We ran DD-r²SCANH on germanium disulfide (No. 122) (under 2 GPa) and found that its calculated smallest direct gap is 4.162 eV.
We ran vdW-DF3-opt2 on AgAlInLa (No. 216) and found that its volume is 23.2 Å³ per atom.